We ran vdW-DF2 on a neutral vacant Cu site (VCu) (site 3 of 5) in Ti6RuCu5 [P4mm, No. 99] (48 atoms/cell) and found that its density of states within about 0.4 eV of the Fermi energy is 0.748 states/eV per atom. We ran DFT (r2SCAN) on the La2AgSi(010) surface [P2_1/m, No. 11] (4.4 Å thick) and found that its density of states within about 0.2 eV of the Fermi energy is 0.630 states/eV per atom. When Ca2In2Bi3 [C2/m, No. 12] is calculated with DFT (PBEsol) (remark: without LO-TO splitting), the highest Γ-point phonon frequency is 154 cm^-1. When LaPt2Ga [P6_3/mmc, No. 194] is calculated with PET-OMAD-S (machine-learned potential), the heat of formation is -0.94 eV/atom. When the CsTl2NbTe4(001) surface [I-42m, No. 121] (13.5 Å thick) is calculated with DFT (LDA), the ionization energy is 5.53 eV. We ran MS-B86bl on a neutral native N interstitial (N_i) in Mg3HfTi2N6 [C2/m, No. 12] (48 atoms/cell) and found that its net spin magnetisation per cell is 1 Bohr magnetons and its largest local magnetic moment (spin contribution) is 0.318 Bohr magnetons. We ran HISS on the (10-10) surface of CaPb2Te3 [P-3m1] (11.8 Å film) and found that its calculated direct gap E_g,dir is 1.536 eV. When neutral antisite Sb on the Pd sublattice (SbPd) (site 2 of 5) in Sc3Pd12Sb [P4/mmm, No. 123] (32 atoms/cell) is calculated with DFT (PBEsol), the density of states within about 0.4 eV of the Fermi energy is 0.522 states/eV per atom.